Task: estimate the r2SCAN with a full core hole result for the mean spectrum of 64 random O atoms in a-InGaO (In:Ga = 1:5) (defect-free, 1 eV broadening, energy scale calibrated to ZnO's measured peak) (remark: not checked against measurements; a learned potential made the glass).
Answer: peak cross-section of the O K-edge absorption (the only peak) 1.12 Mb

Q: What does r2SCAN with a full core hole give for an O atom (neighbours Ga at 1.83 Å (which has 4 O), Ga at 1.85 Å (4 O), In at 2.19 Å (6 O)) in amorphous In-Ga-Zn oxide (In:Ga:Zn = 2:3:1) (defect-free, quenched sample 1, 1 eV broadening, energy scale calibrated to ZnO's measured peak) (remark: not checked against measurements; a learned potential made the glass)?
A: The peak cross-section of the O K-edge absorption (the only peak) is 1.15 Mb.

Task: estimate the LAK with a full core hole on r2SCAN geometries result for an O atom (neighbours Zn at 1.94 Å (which has 4 O), In at 2.06 Å (5 O), In at 2.10 Å (6 O)) in a-InZnO (In:Zn = 1:2) (defect-free, quenched sample 2, 1 eV broadening, energy scale calibrated to ZnO's measured peak) (remark: not checked against measurements; a learned potential made the glass).
Answer: peak cross-section of the O K-edge absorption (1st of 2 peaks) 0.83 Mb and peak cross-section of the O K-edge absorption (2nd of 2 peaks) 0.83 Mb

Task: estimate the r2SCAN with a full core hole result for an O atom (neighbours Ga at 1.91 Å (which has 6 O), Zn at 1.99 Å (5 O), In at 2.10 Å (6 O)) in amorphous phase of In-Ga-Zn-O with 1:4:1 cation stoichiometry (defect-free, quenched sample 4, 1 eV broadening, energy scale calibrated to ZnO's measured peak) (remark: not checked against measurements; a learned potential made the glass).
Answer: peak cross-section of the O K-edge absorption (1st of 3 peaks) 0.89 Mb, peak cross-section of the O K-edge absorption (2nd of 3 peaks) 0.85 Mb and peak cross-section of the O K-edge absorption (3rd of 3 peaks) 0.76 Mb

Task: estimate the LAK with a full core hole on r2SCAN geometries result for an O atom (neighbours Zn at 1.96 Å (which has 4 O), Zn at 2.00 Å (4 O), Zn at 2.12 Å (4 O), In at 2.24 Å (6 O)) in a-InZnO (In:Zn = 1:5) (defect-free, quenched sample 6, 1 eV broadening, energy scale calibrated to ZnO's measured peak) (remark: not checked against measurements; a learned potential made the glass).
Answer: peak cross-section of the O K-edge absorption (1st of 2 peaks) 0.81 Mb and peak cross-section of the O K-edge absorption (2nd of 2 peaks) 0.96 Mb

Task: estimate the LAK with a full core hole on r2SCAN geometries result for an O atom (of a hydroxyl; neighbours In at 2.06 Å (which has 6 O), In at 2.42 Å (5 O); H at 0.983 Å; 0.98 Å from the defect) at interstitial H (charge +1; as a hydroxyl; nearest metals Ga at 2.4 Å, In at 2.6 Å, Zn at 2.9 Å, In at 3.1 Å and In at 3.2 Å) in amorphous phase of In-Ga-Zn-O with 5:1:6 cation stoichiometry (1 eV broadening, energy scale calibrated to ZnO's measured peak) (remark: not checked against measurements; a learned potential made the glass).
Answer: peak cross-section of the O K-edge absorption (1st of 4 peaks) 0.61 Mb, peak cross-section of the O K-edge absorption (2nd of 4 peaks) 0.94 Mb, peak cross-section of the O K-edge absorption (3rd of 4 peaks) 1.07 Mb and peak cross-section of the O K-edge absorption (4th of 4 peaks) 0.31 Mb

Q: What does r2SCAN with half a core hole give for an O atom (neighbours Ga at 1.87 Å (which has 4 O), Ga at 1.89 Å (4 O), Zn at 2.08 Å (4 O), Zn at 2.10 Å (4 O)) in a-GaZnO (Ga:Zn = 1:2) (defect-free, quenched sample 7, 1 eV broadening, energy scale calibrated to ZnO's measured peak) (remark: not checked against measurements; a learned potential made the glass)?
A: The peak cross-section of the O K-edge absorption (1st of 4 peaks) is 1.44 Mb, the peak cross-section of the O K-edge absorption (2nd of 4 peaks) is 1.32 Mb, the peak cross-section of the O K-edge absorption (3rd of 4 peaks) is 0.44 Mb and the peak cross-section of the O K-edge absorption (4th of 4 peaks) is 0.41 Mb.

Q: What does r2SCAN with a full core hole give for the mean spectrum of 8 random O atoms in amorphous InGaZnO4 cooled from the melt at 270 K/ps (defect-free, quenched sample 8, 1 eV broadening, energy scale calibrated to ZnO's measured peak) (remark: not checked against measurements; a learned potential made the glass)?
A: The peak cross-section of the O K-edge absorption (1st of 2 peaks) is 0.96 Mb and the peak cross-section of the O K-edge absorption (2nd of 2 peaks) is 0.78 Mb.